Calculated properties

WC (P$\bar{6}$m2, no. 187), WC-type, uniaxial strain perpendicular to (0001), lateral lattice parameters fixed by DFT-PBEsol -> tensile stress (true) at 1.2% extension 11.4 GPa, tensile stress (true) at 3% extension 27.0 GPa, tensile stress (true) at 6% extension 49.0 GPa, tensile stress (true) at 9% extension 66.6 GPa, tensile stress (true) at 12% extension 80.8 GPa
indium interstitial in amorphous Ni$_{55}$W$_{45}$, geometry-optimized from the largest cavities, site average by PBEsol on r2SCAN geometries (remark: the same calculation in r2SCAN missed its lab check; a learned potential made the glass; other atoms move most in some hops; some hops end in hardly any well; single hops understate the barrier to diffusion) -> activation energy of the lowest-barrier elementary jump 2.29 eV
5-fold site of α-AlF$_3$(01$\bar{1}$2), ligand transfer F* + Ga(NMe2)3 → NMe2* + GaF(NMe2)2, which hands NMe2 to a top Al atom (originally bonded to 5 F), 1.92 nm² supercell by RPBE//r2SCAN+rVV10 (remark: not checked against measurements) -> E$_{ads}$ of the reactant prior to reaction (more negative = stronger binding) -0.49 eV, reaction energy to the adsorbed products, referenced to the separated reactants, excluding desorption 0.88 eV, E$_{rxn}$ for the most stable form of the surface found, isolated reactants to isolated products 0.94 eV
bare tetragonal SrTiO3(001), TiO2-ended, ordered monolayer of the alcohol C12H26O (R-OH → RO* + H*, R = dodecyl, H* on a surface anion) by BEEF-vdW on rev-vdW-DF2 geometries (remark: this kind of calculation missed its lab check; at one density or more, protons moved, so the layer isn't quite the equation's product) -> surface coverage giving the lowest energy per molecule, out of 3.3 and 4.95 3.30 molecules/nm²
aqueous cleavage of the Sn-O bond of Sn(CH3)(OH)2-OSn(OH)2CH3 (a cluster model of a tin-oxo resist) by water (helped by NH3), hydrolytic pathway, 1 M etchant, 3 added explicit waters by ωB97M-V/SMD//B3LYP-D4 (remark: this method missed its lab check; the metal has fewer neighbors than in many solids, so may react far more easily than its film; the metal may hold too few waters; ωB97M-V's barriers on metals are below measured ones; forms with a further bridge, which can be much lower, were left out) -> gas-phase electronic contribution to the activation free energy at 25 °C 31.0 kJ mol⁻¹, solvation part of ΔG$_{act}$ (continuum model, T = 25 °C) 5.6 kJ mol⁻¹, ZPE correction to the activation free energy at 25 °C -4.8 kJ mol⁻¹, thermal enthalpy component of the free energy barrier at 25 °C -1.7 kJ mol⁻¹, entropic barrier −TΔS‡ at 25 °C 3.3 kJ mol⁻¹
Ge-I, (N$_\text{Ge}$–C$_\text{Ge}$) defect complex, at the measured lattice, charge -2, spin 1/2, about C1 symmetry, nucleus: Ge with 4 Ge at 2.45 to 2.53 Å, 2.53 Å from the atom with the most spin by r2SCAN on HSE06 geometries (remark: probably depends on the cell's size; rough, as it's sensitive to the k-mesh; the isotropic part lacks core polarization) -> isotropic component of the germanium-73 hyperfine tensor -23.6 MHz, anisotropic ⁷³Ge hyperfine coupling constant b (A∥ = a + 2b) -3.30 MHz
Rh(111) with no preadsorbed species, band of the antisymmetric C-H stretch of CH3 bonded to In (4 modes per cell) at the reacting site after the step InMe3 → InMe2* + Me*, 1.0 nm² surface cell by rev-vdW-DF2 (remark: such values missed their lab check in r2SCAN+rVV10; the product may have lower forms) -> ω$_{harm}$ (intensity-weighted mean) 3048 cm⁻¹
ordered Mg$_{0.75}$Cd$_{0.25}$Te (P$\bar{4}$3m, no. 215), Na$_\text{i}$ center, alloy with ordered site occupancies by DD-RSH-CAM (remark: the carriers may be the host's own; a lower state may be missing; a further charge may be stable; this method missed its lab check) -> only thermodynamically stable charge state 1 e
I41/amd TiO$_2$ (anatase) as a freestanding (101) slab 6 cation layers thick, 2×1 cell with bare faces: 1 Al substituted for Ti, 1 H_i, 39 Å² cell, dopants in the central layers by r2SCAN+rVV10 (remark: not checked against measurements; the k-mesh can miss a band edge) -> ionisation energy (mean of both faces) 7.69 eV, χ (mean of both faces) 4.99 eV, calculated band gap (counting any surface states) 2.7 eV
HfO$_2$ (Pca2$_1$, no. 29), (F$_\text{O}$–Al$_\text{Hf}$) defect complex, charge -1, spin 1/2, on the O site with 3 Hf at a mean 2.10 Å, about C1 symmetry, nucleus: Hf with 7 O at 2.05 to 2.23 Å, 3.42 Å from the atom with the most spin by DD-PBE0 on HSE06 geometries (remark: this charge is never the stable one; the electron may be partly the host's own) -> atomic spin population (Voronoi partitioning) 0.020 electrons
hydroxylated α-cristobalite SiO$_2$(101) (single silanols, 4.9 OH/nm²), reaction O-SnBr3* + H2O → O-SnBr2(OH)* + HBr (co-reactant's ligand exchange; following O-H* + SnBr4 → O-SnBr3* + HBr; the grafted Sn is bonded to one O of the surface), cell area 1.63 nm² by transition-state theory on HSE06-D3(BJ)//r2SCAN+rVV10 (remark: r2SCAN+rVV10 missed its lab check on barriers; the products lie above the transition state) -> common logarithm of the rate coefficient in s⁻¹ for reaction from the adsorbed state at T = 300 °C 3.3, common logarithm of the rate coefficient in s⁻¹ for reaction from the adsorbed state at T = 400 °C 4.5
one adsorbed Ti atom on a (110)-oriented Ta substrate compressed by 1.5% along both in-plane directions by DFT-PBEsol (remark: the same calculation in r2SCAN+rVV10 missed its lab check on metal adatoms; functionals disagree on its spin) -> atomic adsorption energy with respect to the isolated atom (negative means binding) -5.348 eV
amorphous multicomponent oxide with In, Ga and Zn cations in a mole ratio of 1:2:1, O atom (bonded to 1 In, 1 Ga and 1 Zn at 1.83 to 2.16 Å), pristine, quenched model 5 by LAK on r2SCAN geometries (remark: such values missed their lab check; a learned potential made the glass) -> nuclear quadrupole coupling constant C_Q of ¹⁷O 5.95 MHz
P21/c monoclinic phase of HfO$_2$ with Al dopants on 6.25% of cation sites and W co-dopants on 3.12%, fully relaxed, single Hf$_{29}$Al$_2$WO$_{64}$ SQS by DFT-r2SCAN (remark: not checked against measurements) -> total energy relative to the ferroelectric orthorhombic phase (Pca21) -57.1 meV per formula unit
MgO (Fm$\bar{3}$m, no. 225), (Ga$_\text{Mg}$–F$_\text{O}$) defect complex, charge +1, spin 1/2, about C4v symmetry, nucleus: Mg with 1 F at 1.95 Å and 5 O at 1.99 to 2.10 Å, 4.49 Å from the atom with the most spin by r2SCAN on HSE06 geometries (remark: this charge is never the stable one) -> magnesium-25 quadrupole coupling constant eQV_zz/h -3.27 MHz, atomic spin population (Voronoi partitioning) 0.004 electrons
alpha-Al$_2$O$_3$ (R$\bar{3}$c, no. 167), (N$_\text{O}$–Hf$_\text{Al}$) defect complex, charge -1, spin 1/2, about C1 symmetry, nucleus: O with 3 Al at 1.79 to 1.99 Å and 1 Hf at 2.08 Å, 2.08 Å from the atom with the most spin by DD-PBE0 on HSE06 geometries -> ¹⁷O isotropic hyperfine coupling constant 2.12 MHz, ¹⁷O anisotropic hfi parameter (A∥ − a)/2 -5.76 MHz, atomic spin population (Voronoi partitioning) 0.071 electrons
interstitial O near the interface of SiO2 on Si0.75Ge0.25(110) strained to Si, 9.2 Å into the Si0.75Ge0.25 from interface 2, bonded to 2 Si at charge 0, Fermi level at the VBM of Si0.75Ge0.25, against O2 molecules by HISS (remark: one site in one model; not checked against measurements) -> defect formation energy E$_f$ for q = 0 -2.92 eV
otherwise H-covered diamond(001)-2×1, reaction H(g) + CH3* → CH4(g) (abstraction by a radical) at a surface C atom, neighbouring C site occupied by H, cell area 1.01 nm² by transition-state theory on rev-vdW-DF2//r2SCAN+rVV10 (remark: r2SCAN+rVV10 missed its lab check on barriers) -> log10 of the gas-surface reaction rate in s⁻¹ per free site at a reactant gas pressure of 1 Torr and 700 °C 0.0, log10 of the gas-surface reaction rate in s⁻¹ per free site at a reactant gas pressure of 1 Torr and 900 °C 1.0, log10 of the gas-surface reaction rate in s⁻¹ per free site at a reactant gas pressure of 1 Torr and 1100 °C 1.7
aqueous-phase reaction H$_2$O$_2$ + Si(OH)$_3$(Si(GeH$_3$)$_3$) -> H$_2$O + Si(OH)$_3$(OSi(GeH$_3$)$_3$), undissociated species, c = 1 mol/L, pure H2O as implicit solvent only by ωB97M-V/C-PCM//B3LYP-D4 (remark: checked against only a few measurements) -> Gibbs free energy change for the reaction at 25 °C -514.1 kJ mol⁻¹
hydroxyl-covered wurtzite-type ZnO(0001) bearing 5.6 bridge-bonded OH groups per square nanometer, surface Zn atom (bonded to 4 O; 1.3 Å below the adsorbate-free surface's top heavy atom) beside intact adsorbed H2S, surface concentration Γ = 0.92 nm⁻² by r2SCAN ΔSCF on r2SCAN+rVV10 geometries (remark: its lab check passed, but had no case like this; the slab has an unscreened polarization field; the slab's own field lowers the top's lines by roughly 0.2 eV against the substrate's; at best metastable, as a reacted form is lower; a bond of the surface opens) -> ΔBE(Zn 2p3/2) vs. the substrate peak 0.65 eV, Zn 2p3/2 BE shift from the substrate line (initial-state part only) 0.44 eV
gaseous NiCp2, name: bis(cyclopentadienyl)nickel by binary-encounter-Bethe (BEB) theory on G0W0 levels//ωB97X-D3(BJ) (remark: not checked against measurements) -> total electron impact ionisation cross-section at 50 eV 26.4 Å², total electron impact ionisation cross-section at 70 eV 28.0 Å², total electron impact ionisation cross-section at 100 eV 27.5 Å², total electron impact ionisation cross-section at 200 eV 22.4 Å², total electron impact ionisation cross-section at 500 eV 13.7 Å², total electron impact ionisation cross-section at 1000 eV 8.45 Å²
hydroxylated (0001) slab of hexagonal La$_2$O$_3$ (OH coverage: 10.0 nm⁻²), C atom (in C4H12HfN2; bonded to 3 H and N; one of 4 alike) of the adsorbed product of the step O-H* + O-Hf(NMe2)3* → (O)2Hf(NMe2)2* + HNMe2 (earlier: Hf(NMe2)4 binds at O-H and loses NMe2 as HNMe2), surface concentration Γ = 0.83 nm⁻² by PBEsol ΔSCF on r2SCAN+rVV10 geometries (remark: not checked against measurements; one of several forms of this termination; the surface is metastable, as it has a lower form; the product may have lower forms; a little less sure, as it converged slowly) -> C 1s CLS referenced to C bonded to 3 H and N in free Hf(NMe2)4, average of 8 like atoms -1.64 eV
Si vacancy near the interface of a HfO$_2$/SiO$_2$ stack on Si(110), 4.4 Å into the Si from interface 4, the lower (110) face of Si against SiO2, at a site bonded to 4 Si by DFT-HSE06 (remark: one site in one model; a nearby site is lower; a lower state of another sort isn't counted; a broken-symmetry spin state; this method missed its lab check) -> optical (vertical) transition level ε$_{opt}$(0→-1) above the valence band edge of Si 0.96 eV, ionic relaxation energy in charge state -1 after a vertical transition from charge state 0 0.26 eV, optical (vertical) transition level ε$_{opt}$(-1→0) above the valence band edge of Si 0.44 eV, ionic relaxation energy in charge state 0 after a vertical transition from charge state -1 0.27 eV, mass-weighted distortion ΔQ (0/-1) 2.6 amu^½ Å
MoN (Pnma, no. 62), solute Fe atoms, rich limits from the elemental reference phases or the onset of spontaneous vacancy formation, neglecting secondary compound phases by RPBE on r2SCAN geometries (remark: not checked against measurements; the perfect host can distort, which makes this less sure; this route is in doubt) -> activation energy for interstitial diffusion at equilibrium under Mo-rich conditions, referenced to the most stable site 6.02 eV, activation energy for interstitial diffusion at equilibrium under N-rich conditions, referenced to the most stable site 6.46 eV